Relaxed structures from a DFT study of As on N's site next to Mn on Ga's site in GaN (P63mc)

They can include metastable forms, forms that only their symmetry keeps from distorting, and reference structures, such as a clean host or a free molecule. Many lattices were held, and may come from another functional. Learned potentials proposed many of the starting structures, and made any amorphous part.

A supercell with the defect (1 As, 77 Ga, 1 Mn and 77 N atoms, charge +2, net moment 2 μB), relaxed in HSE06:
156
Lattice="11.1438 -2.7574 5.1846 -1.592 -8.2721 10.3692 6.3679 -5.5148 -10.3692" pbc="T T T"
N 7.956 -6.438 -8.409
Ga 6.353 -7.359 -7.799
N 9.564 -7.358 -5.83
N 6.362 -7.349 -5.837
N 12.732 -7.349 -5.811
N 4.766 -4.604 -5.836
Ga 7.963 -6.459 -5.296
Ga 6.379 -9.181 -5.192
Ga 4.772 -6.437 -5.193
Ga 11.147 -6.434 -5.185
N 7.961 -6.386 -3.283
N 6.408 -3.7 -3.284
N 6.38 -9.177 -3.235
N 9.545 -9.182 -3.232
N 12.734 -9.192 -3.236
N 15.909 -9.197 -3.241
N 4.782 -6.43 -3.23
N 11.136 -6.43 -3.225
N 3.197 -3.673 -3.237
Mn 7.962 -4.595 -3.065
Ga 4.776 -10.106 -2.591
Ga 7.961 -10.113 -2.589
Ga 11.15 -10.115 -2.597
Ga 14.323 -10.115 -2.594
Ga 6.33 -7.369 -2.573
Ga 9.589 -7.373 -2.571
Ga 12.743 -7.362 -2.59
Ga 15.904 -7.363 -2.614
Ga 4.74 -4.62 -2.574
As 7.959 -4.594 -0.83
N 6.36 -12.868 -0.631
N 4.752 -10.136 -0.642
N 7.956 -10.114 -0.636
N 11.17 -10.136 -0.648
N 14.332 -10.109 -0.64
N 3.181 -7.353 -0.64
N 6.323 -7.428 -0.638
N 9.596 -7.431 -0.636
N 12.738 -7.354 -0.638
N 4.684 -4.593 -0.638
N 11.24 -4.592 -0.635
N 3.171 -1.834 -0.632
Ga 4.761 -11.963 0.001
Ga 11.157 -11.962 -0.003
Ga 7.95 -11.945 -0.002
Ga 14.331 -11.944 -0.001
Ga 6.336 -9.255 0.003
Ga 9.585 -9.261 0.004
Ga 12.742 -9.195 -0.003
Ga 4.763 -6.439 0.016
Ga 11.154 -6.439 0.014
Ga 14.326 -6.432 -0.009
Ga 3.106 -3.671 0.007
Ga 1.578 -0.916 0.002
Ga 7.96 -6.729 0.078
Ga 6.112 -3.531 0.079
N 11.151 -11.952 1.95
N 3.179 -9.187 1.948
N 9.549 -14.702 1.954
N 4.767 -11.95 1.96
N 7.962 -11.946 1.958
N 14.333 -11.947 1.952
N 6.364 -9.196 1.953
N 9.56 -9.199 1.953
N 12.74 -9.191 1.951
N 7.96 -6.468 1.98
N 1.589 -6.434 1.953
N 4.776 -6.433 1.961
N 11.145 -6.431 1.957
N 3.173 -3.68 1.956
N 6.339 -3.662 1.982
N 9.582 -3.66 1.981
Ga 6.365 -12.867 2.553
Ga 9.562 -12.865 2.578
Ga 12.741 -12.865 2.593
Ga 4.767 -10.104 2.577
Ga 7.962 -10.101 2.578
Ga 11.152 -10.117 2.593
Ga 14.318 -10.116 2.595
Ga 3.177 -7.352 2.593
Ga 6.348 -7.366 2.616
Ga 9.57 -7.368 2.614
Ga 12.734 -7.358 2.589
Ga 1.583 -4.599 2.596
Ga 4.753 -4.605 2.617
Ga 7.96 -4.597 2.564
Ga 11.168 -4.603 2.617
Ga 3.188 -1.844 2.578
Ga 6.366 -1.817 2.616
N 6.371 -12.864 4.537
N 9.564 -12.873 4.538
N 12.733 -12.869 4.545
N 1.63 -10.114 4.539
N 4.786 -10.099 4.536
N 7.965 -10.097 4.537
N 11.143 -10.114 4.545
N 3.189 -7.351 4.547
N 12.699 -7.36 4.538
N 1.596 -4.589 4.548
N 7.952 -4.601 4.52
N 14.316 -15.63 4.557
N 6.362 -7.359 4.558
N 9.543 -7.358 4.555
N 4.773 -4.599 4.559
N 11.139 -4.6 4.557
Ga 4.749 -11.934 5.072
Ga 7.99 -11.931 5.075
Ga 12.731 -14.702 5.188
Ga 11.153 -11.946 5.178
Ga 14.32 -11.948 5.18
Ga 3.2 -9.182 5.18
Ga 6.374 -9.19 5.184
Ga 9.562 -9.19 5.183
Ga 12.731 -9.194 5.184
Ga 1.606 -6.425 5.186
Ga 4.775 -6.436 5.191
Ga 7.953 -6.432 5.179
Ga 11.126 -6.437 5.189
Ga 3.186 -3.682 5.184
Ga 6.369 -3.679 5.179
Ga 9.538 -3.684 5.173
N 12.727 -14.703 7.139
N 7.922 -11.972 7.087
N 11.132 -11.946 7.135
N 3.194 -9.202 7.136
N 6.371 -9.202 7.144
N 9.549 -9.205 7.137
N 1.595 -6.432 7.139
N 4.775 -6.438 7.141
N 7.957 -6.437 7.134
N 11.138 -6.44 7.138
Ga 9.592 -12.891 7.799
Ga 12.74 -12.867 7.772
Ga 1.597 -10.11 7.786
Ga 4.781 -10.069 7.799
Ga 7.961 -10.069 7.8
Ga 11.149 -10.108 7.781
Ga 0.006 -7.35 7.784
Ga 3.183 -7.347 7.777
Ga 6.369 -7.344 7.78
Ga 9.548 -7.349 7.773
N 11.161 -10.102 9.734
N 4.731 -10.036 9.734
N 8.013 -10.036 9.735
N 6.378 -7.361 9.73
N 3.173 -7.325 9.727
N 9.567 -7.321 9.725
Ga 11.223 -11.935 10.378
Ga 8.219 -11.803 10.449
Ga 6.374 -9.185 10.387
Ga 3.14 -9.136 10.374
Ga 9.603 -9.132 10.377
N 11.158 -11.946 12.329
N 6.371 -9.195 12.331
N 9.563 -9.183 12.326
Ga 7.967 -10.088 12.985
